DFT results

## Cs1 Ga1 S3 Yb1 (No. 63)
r2SCAN+rVV10 results
average volume per atom: 27.3 Å³ per atom

## As4 Ba2 Pt3 Rh1 (No. 115)
r²SCAN results
average volume per atom: 20.9 Å³ per atom

## Al4 Mn1 Ni15 (No. 123)
r²SCAN results
average volume per atom: 11.0 Å³ per atom

## Nb2 Pt1 Ti3 (No. 65)
r²SCAN results
average volume per atom: 16.5 Å³ per atom

## Ag2 Mg4 Y1 (No. 136)
r²SCAN results
average volume per atom: 21.9 Å³ per atom

## Cl1 Sc1 Se1 (No. 131)
r2SCAN+rVV10 results
average volume per atom: 25.3 Å³ per atom

## Al2 Ta1 Ti1 (No. 123)
r²SCAN results
average volume per atom: 16.2 Å³ per atom

## In5 Rh2 Y1 (No. 71)
r²SCAN results
average volume per atom: 21.6 Å³ per atom

## Cl6 I1 Os1 (No. 12)
r2SCAN+rVV10 results
average volume per atom: 27.8 Å³ per atom

## Au1 Ba8 Mg2 (No. 12)
r²SCAN results
average volume per atom: 48.4 Å³ per atom

## Hf4Zn (I4/mmm)
r²SCAN results
average volume per atom: 20.8 Å³ per atom

## Cs1 Dy1 Ge1 I6 (No. 149)
r2SCAN+rVV10 results
average volume per atom: 48.3 Å³ per atom

## Lu1 O13 Pb4 Sb3 (No. 160)
r²SCAN results
average volume per atom: 14.5 Å³ per atom

## Cu6 La6 O17 (No. 149)
r²SCAN results
average volume per atom: 14.0 Å³ per atom

## Al1 Au1 Nb1 (No. 187)
r²SCAN results
average volume per atom: 16.9 Å³ per atom

## Nb1 Pt1 Ta2 (No. 131)
r²SCAN results
average volume per atom: 17.2 Å³ per atom

## Cs1 F8 Hg2 Na1 (No. 2)
r²SCAN results
average volume per atom: 17.7 Å³ per atom

## La4 P1 Rh1 Se2 (No. 10)
r2SCAN+rVV10 results
average volume per atom: 27.8 Å³ per atom

## Ca2Ag3Zn2 (C2/m)
r²SCAN results
average volume per atom: 21.0 Å³ per atom

## Br8 Pb1 Sr3 (No. 21)
r2SCAN+rVV10 results
average volume per atom: 39.5 Å³ per atom

## Rh4 Sn1 Y5 (No. 123)
r²SCAN results
average volume per atom: 21.3 Å³ per atom

## Cl6 Fr2 Sn1 (No. 225)
r2SCAN+rVV10 results
average volume per atom: 31.6 Å³ per atom

## WMo3 (Cmmm)
r²SCAN results
average volume per atom: 15.7 Å³ per atom

## Fe3 Ir6 Rh1 (No. 11)
r²SCAN results
average volume per atom: 13.6 Å³ per atom

## Ga3 Sb3 Y10 (No. 189)
r²SCAN results
average volume per atom: 27.1 Å³ per atom

## Ca2 Co7 Cu1 O24 Sr6 (No. 1)
r2SCAN+U results
average volume per atom: 11.1 Å³ per atom

## CePaS4 (I41/amd)
r²SCAN results
average volume per atom: 23.7 Å³ per atom

## Au2 Pd1 Sr5 (No. 140)
r²SCAN results
average volume per atom: 32.8 Å³ per atom

## Mg12 Sc1 Y3 (No. 123)
r²SCAN results
average volume per atom: 24.7 Å³ per atom

## PbSnS2 (Pmc21)
r2SCAN+rVV10 results
average volume per atom: 25.2 Å³ per atom

## Cu2 Pd3 Sr3 (No. 63)
r²SCAN results
average volume per atom: 22.8 Å³ per atom

## Ge4 Pt2 Sr3 (No. 12)
r²SCAN results
average volume per atom: 24.6 Å³ per atom